Calculated properties

CsMnAs (P4/nmm), at 300 K by r²SCAN+rVV10 => median speed (heat carriers along the best direction) 1.2 km/s, median lifetime (heat carriers along the best direction) 13 ps
SrCaF2 (R-3m) by r²SCAN => mean phonon frequency 184 cm-1, Debye temperature of the mean phonon frequency 353 K, widest phonon gap 0 cm-1, zero point energy 34.2 meV/atom, isochoric specific heat at 298 K 0.559 J/(g K)